Computed values

We ran r2SCAN on an O atom (bonded to 2 In and 1 Ga; 3.63 Å from the defect) at an O vacancy holding one H (charge +1; as H on metal; the missing O was bonded to 2 In and 2 Zn; nearest metals Zn at 1.9 Å, In at 2.0 Å, In at 2.4 Å, Zn at 2.5 Å and Zn at 3.8 Å) in amorphous InGaZnO4 (remark: such values missed their lab check; a learned potential made the glass) and found that its NQCC C_Q for ¹⁷O is 4.20 MHz and its EFG asymmetry parameter η is 0.61.